Simulation summary

1T-HfS2 (P-3m1, trigonal), Ti in an interstitial position by r²SCAN+rVV10 (remark: the guest may have taken a host atom's site) => Bader charge of the Ti atom (defect charge +4) 1.88 e